Simulation summary

Task: estimate the GGA-PBEsol result for ordered Sr0.75Ca0.25Br2 in I4/mmm (ε_[001] = +1.5%, uniaxial) (remark: without LO-TO splitting).
Answer: highest-frequency Γ mode without LO–TO splitting 154 1/cm

Q: What does SevenNet-l3i5 (machine-learned potential) give for Br4 Ca1 In1 Tl1 in Cm?
A: The G_Hill is 4.49 GPa, the Hill Young's modulus E_H is 11.45 GPa, the highest Gamma-point phonon wavenumber of the calculated cell is 180.2 1/cm, the mixing energy relative to CaTl2Br4 and CaIn2Br4 in the C2/m structure is 2.726 meV per atom, the Voigt-Reuss-Hill Poisson ratio ν_VRH is 0.276 and the polycrystalline longitudinal sound velocity is 1.827 km s⁻¹.

Task: estimate the AM05 result for Hf1 Mo1 Ti2 in Immm (remark: doubtful: it includes the strain energy of another functional's geometry).
Answer: formation enthalpy -0.05 eV per atom

Q: What does BEEF-vdW give for NbIn3 in I4/mmm?
A: The mean atomic volume is 21.6 Å³ per atom.

Task: estimate the SOGGA result for In2 N1 Ni6 in Fm-3m.
Answer: lowest ω_opt(Γ) (< 0 if imaginary) 97.67 1/cm

Q: What does GGA-PBEsol give for Hf2BTe in R-3m?
A: The room-temperature resistivity is 26.5 uOhm cm.

Task: estimate the r²SCAN result for RbKNaP in P63mc.
Answer: formation enthalpy -0.38 eV per atom

Task: estimate the HSE06+BSE result for calcium peroxide (CaO2) in C2/c (under uniaxial strain of +3% in the [010] direction, other dimensions fixed).
Answer: binding energy of the first direct exciton 2.029 eV, lowest bright exciton energy 4.725 eV and real part of the complex refractive index at 589 nm with excitonic effects 1.855
Experiment gives unstrained CaO2 (tetragonal, I4/mmm) a refractive index of 1.895 (at 589 nm).

Q: What does MS1 give for Al8 N1 P7 in P-4m2 (at 6 gigapascals)?
A: The mean atomic volume is 18.0 Å³ per atom.

Task: estimate the GGA-PBEsol result for GaAl2Sb3 in Immm.
Answer: formation enthalpy 0.02 eV per atom

Q: What does HISS+SOC give for Au1 Sb1 Sn1 in F-43m?
A: The lowest ω_opt(Γ) (< 0 if imaginary) is 80.16 1/cm.

Task: estimate the Stillinger-Weber (force field) result for ordered Cd0.6Hg0.4Te in R3m.
Answer: G_Hill 17.56 GPa, Hill Young's modulus E_H 46.31 GPa, C11 68.16 GPa, C12 30.87 GPa, C13 28.48 GPa and C33 70.37 GPa

Q: What does GGA-PBEsol give for GaZrCN in R3m?
A: The electron effective mass m* is 0.38 m0.

Task: estimate the PET-OMat-S (machine-learned potential) result for Sb2 Si2 Ta1 V1 in P4mm (remark: without LO-TO splitting).
Answer: highest-frequency Γ mode without LO–TO splitting 353 1/cm

Q: What does HSE give for brownmillerite Sr2In2O5 in Ima2 (+1.2% equibiaxial strain in (100))?
A: The theoretical band-gap energy is 2.34 eV.

Task: estimate the HSE result for Al3 Rh2 Ti1 in P4/mmm.
Answer: DOS near E_F (about ±0.4 eV) 0.322 states/eV per atom

Task: estimate the HSE result for Cd5 Mg1 Te6 in C222 (strained +4.5% in shear between [010] and [001]).
Answer: theoretical minimum direct band gap 1.645 eV, E_strained − E_unstrained 4.460 meV per atom and stress in shear 0.904 GPa

Q: What does HSE12s give for As2 B3 In1 P2 in Amm2?
A: The mean atomic volume is 16.0 Å³ per atom.

Q: What does GGA-PBEsol give for K2 Pb1 S3 Se1 Th1 in Pm?
A: The hole eff. mass (directional harmonic avg.) is 0.624 m0, the G_Hill is 21.49 GPa, the Hill Young's modulus E_H is 54.17 GPa, the Voigt-Reuss-Hill Poisson ratio ν_VRH is 0.260 and the polycrystalline longitudinal sound velocity is 3.630 km s⁻¹.

Q: What does r²SCAN give for Nb1 V4 W1 in F-43m (remark: without LO-TO splitting)?
A: The highest-frequency Γ mode without LO–TO splitting is 412 1/cm.

Task: estimate the GGA-PBEsol result for SrMn2Sb2 in P-3m1 (+2% biaxial strain in the (0001) plane) (remark: not the ground state; without LO-TO splitting).
Answer: highest-frequency Γ mode without LO–TO splitting 232 1/cm

Task: estimate the GGA-PBEsol result for As1 Cl6 Mg1 Tl1 in P312.
Answer: compression modulus 21 GPa

Q: What does GGA-PBEsol give for C2 Ca1 N2 Se2 in C2/c?
A: The formation enthalpy is -0.25 eV per atom.

Q: What does PET-MAD-S 1.6 (machine-learned potential) give for Mg1 Pb1 S1 Se1 in P1?
A: The G_Hill is 13.45 GPa, the Hill Young's modulus E_H is 35.30 GPa, the Voigt-Reuss-Hill Poisson ratio ν_VRH is 0.312, the polycrystalline longitudinal sound velocity is 3.038 km s⁻¹, the isotropic aggregate V_S is 1.588 km s⁻¹ and the θ_D from the mean sound velocity is 177.0 K.